Calculated properties

Crystal  Space group  Case  Functional  Remark  Anisotropic component (A∥ − A<sub>iso</sub>)/2 of the ⁹¹Zr hyperfine tensor [MHz]
monoclinic ZrO<sub>2</sub>  P2<sub>1</sub>/c  complex formed by substitutional Ta on the Zr site and a H interstitial defect, charge +1, spin 1/2, about C1 symmetry, nucleus: Zr with 7 O at 2.05 to 2.26 Å, 3.54 Å from the atom with the most spin  PBEsol on HSE06 geometries  hardly checked against measurements for such a metal; this charge is never the stable one; the isotropic part lacks core polarization  0.48